Computed values

- MgAl2O4 (Cmcm): DSH theoretical largest Eg near the Fermi energy 9.021 eV, theoretical energy gap between occupied and unoccupied states 9.021 eV
- Hf2SnSSe5 (P3m1), neutral Se vacancy (V_Se) (site 3 of 5), periodic cell with 36 atoms: HSE06+D3(BJ) theoretical largest Eg near the Fermi energy 0.816 eV, theoretical energy gap between occupied and unoccupied states 0.816 eV